DFT results

When the elementary step *Al(CH3)3Cl + *MoOCl3 → *Al(CH3)2Cl + *MoO(CH3)Cl3 on the Mo(321) surface is calculated with RPBE//rev-vdW-DF2 (remark: only an estimate, as no saddle converged; further bonds break past the saddle), the activation barrier from the separately adsorbed reactants is 0.76 eV.

We ran ωB97M-V/SMD//B3LYP-D4 with 12 explicit outer waters on the loss of H⁺ from the C9H8NO⁺ cation to give neutral C9H7NO in water (ligand, in any protonation state: 8-hydroxyquinolinate) (remark: the method's mean absolute error on like measurements is 1.1 log units) and found that its pKa at 25 °C is 6.0 and its standard Gibbs energy of reaction at 25 °C is 34.3 kJ/mol.

We ran RPBE//rev-vdW-DF2 on atomic H adsorbed on Si-terminated tetragonal WSi2(112) (remark: the same calculation in rev-vdW-DF2 missed its lab check) and found that its formation energy (against H2(g)) is -0.52 eV.

When wurtzite-type AlN with calcium substituted on 16.7% and zirconium on 16.7% of the cation sites ((0001) film, -1% epitaxial strain, one Al32Ca8Zr8N48 SQS supercell) is calculated with DFT-r2SCAN (remark: not checked against measurements), the longitudinal sound speed along c at open circuit is 8.36 km/s.